First-principles data

Q: What does scalar-relativistic Hartree-Fock give for a neutral Ti atom interacting with a neutral Sr atom in vacuum (lowest electronic state found, relative to the separate atoms) (remark: not checked against measurements)?
A: The interaction energy (0.6 Å apart) is 844.7 eV, the interaction energy (0.7 Å apart) is 520.5 eV, the interaction energy (0.8 Å apart) is 327.5 eV, the interaction energy (0.9 Å apart) is 209.0 eV, the interaction energy (1 Å apart) is 136.9 eV and the interaction energy (1.1 Å apart) is 91.78 eV.

Task: estimate the scalar-relativistic PBE0 result for a neutral F atom interacting with a neutral Ne atom in vacuum (lowest electronic state found, relative to the separate atoms) (remark: not checked against measurements).
Answer: interaction energy (0.7 Å apart) 73.44 eV, interaction energy (0.8 Å apart) 44.69 eV, interaction energy (0.9 Å apart) 29.55 eV, interaction energy (1 Å apart) 21.42 eV, interaction energy (1.1 Å apart) 15.02 eV and interaction energy (1.2 Å apart) 9.424 eV

Q: What does scalar-relativistic MP2 give for an isolated pair of neutral Li and Mo atoms (lowest electronic state found, relative to the separate atoms) (remark: not checked against measurements)?
A: The interaction energy (0.1 Å apart) is 8638.0 eV, the interaction energy (0.125 Å apart) is 5963.0 eV, the interaction energy (0.15 Å apart) is 4313.2 eV, the interaction energy (0.2 Å apart) is 2514.4 eV, the interaction energy (0.25 Å apart) is 1632.2 eV and the interaction energy (0.3 Å apart) is 1124.4 eV.

Task: estimate the scalar-relativistic PBE0 result for a neutral Ne atom interacting with a neutral Zr atom in vacuum (lowest electronic state found, relative to the separate atoms) (remark: not checked against measurements).
Answer: interaction energy (1.1 Å apart) 44.11 eV, interaction energy (1.2 Å apart) 29.43 eV, interaction energy (1.3 Å apart) 19.50 eV, interaction energy (1.4 Å apart) 12.84 eV, interaction energy (1.5 Å apart) 8.457 eV and interaction energy (1.6 Å apart) 5.618 eV

Task: estimate the scalar-relativistic PBE0 result for a neutral Pd atom interacting with a neutral Xe atom in vacuum (lowest electronic state found, relative to the separate atoms) (remark: not checked against measurements).
Answer: interaction energy (1.4 Å apart) 46.50 eV, interaction energy (1.5 Å apart) 29.88 eV, interaction energy (1.6 Å apart) 19.04 eV, interaction energy (1.8 Å apart) 7.251 eV, interaction energy (2 Å apart) 2.259 eV and interaction energy (2.2 Å apart) 0.307 eV

Q: What does scalar-relativistic LDA give for a neutral Nb atom interacting with a neutral Au atom in vacuum (lowest electronic state found, relative to the separate atoms) (remark: not checked against measurements)?
A: The interaction energy (1.4 Å apart) is 37.82 eV, the interaction energy (1.5 Å apart) is 22.98 eV, the interaction energy (1.6 Å apart) is 13.38 eV, the interaction energy (1.8 Å apart) is 3.018 eV, the interaction energy (2 Å apart) is -1.367 eV and the interaction energy (2.2 Å apart) is -3.067 eV.

Q: What does scalar-relativistic LDA give for an isolated pair of neutral Y and Re atoms (lowest electronic state found, relative to the separate atoms) (remark: not checked against measurements; lacks spin-orbit coupling, which matters here)?
A: The interaction energy (1.1 Å apart) is 132.0 eV, the interaction energy (1.2 Å apart) is 79.82 eV, the interaction energy (1.3 Å apart) is 47.33 eV, the interaction energy (1.4 Å apart) is 26.93 eV, the interaction energy (1.5 Å apart) is 14.20 eV and the interaction energy (1.6 Å apart) is 6.457 eV.

Task: estimate the scalar-relativistic PBE0 result for a neutral Br atom interacting with a neutral Os atom in vacuum (lowest electronic state found, relative to the separate atoms) (remark: not checked against measurements; lacks spin-orbit coupling, which matters here).
Answer: interaction energy (1.1 Å apart) 133.6 eV, interaction energy (1.2 Å apart) 83.54 eV, interaction energy (1.3 Å apart) 52.12 eV, interaction energy (1.4 Å apart) 32.13 eV, interaction energy (1.5 Å apart) 19.31 eV and interaction energy (1.6 Å apart) 10.69 eV

Task: estimate the scalar-relativistic r2SCAN result for a neutral As atom interacting with a neutral Tl atom in vacuum (lowest electronic state found, relative to the separate atoms) (remark: not checked against measurements).
Answer: interaction energy (0.35 Å apart) 9198.9 eV, interaction energy (0.4 Å apart) 6346.4 eV, interaction energy (0.45 Å apart) 4486.7 eV, interaction energy (0.5 Å apart) 3200.2 eV, interaction energy (0.6 Å apart) 1697.4 eV and interaction energy (0.7 Å apart) 973.7 eV

Task: estimate the scalar-relativistic LDA result for an isolated pair of neutral Ga and W atoms (lowest electronic state found, relative to the separate atoms) (remark: not checked against measurements; lacks spin-orbit coupling, which matters here).
Answer: interaction energy (1 Å apart) 166.8 eV, interaction energy (1.1 Å apart) 104.4 eV, interaction energy (1.2 Å apart) 65.72 eV, interaction energy (1.3 Å apart) 41.37 eV, interaction energy (1.4 Å apart) 25.92 eV and interaction energy (1.5 Å apart) 15.97 eV

Task: estimate the scalar-relativistic Hartree-Fock result for an isolated pair of neutral I and Pt atoms (lowest electronic state found, relative to the separate atoms) (remark: not checked against measurements; lacks spin-orbit coupling, which matters here).
Answer: interaction energy (2 Å apart) 2.250 eV and interaction energy (2.2 Å apart) -0.340 eV

Q: What does scalar-relativistic MP2 give for an isolated pair of neutral He and Os atoms (lowest electronic state found, relative to the separate atoms) (remark: not checked against measurements; lacks spin-orbit coupling, which matters here)?
A: The interaction energy (1.2 Å apart) is 6.356 eV, the interaction energy (1.3 Å apart) is 4.119 eV, the interaction energy (1.4 Å apart) is 2.914 eV, the interaction energy (1.5 Å apart) is 2.286 eV, the interaction energy (1.6 Å apart) is 1.958 eV and the interaction energy (1.8 Å apart) is 1.210 eV.